Simulation summary

The initial uptake of TaCl5 after the inhibitor (dimethylamino)trimethylsilane (100 Pa; a full layer wherever it stays) on pristine Mo(110) compared to a-SiO2 with a surface OH density of 4.1 per nm² (precursor partial pressure 10 Pa) was studied in transition-state theory on rev-vdW-DF2//r2SCAN+rVV10 (no better than guessing on published processes) (remark: this method missed its lab check on sticking probabilities; first steps on ideal surfaces, not a film's selectivity; one patch of a glass that a learned potential made; the slab has a lower form; this approach missed its lab check on selectivity; uptake on Mo(110) may be too high), where its log10 of the Mo(110)/SiO2 uptake rate ratio at 250 °C equals 15.0.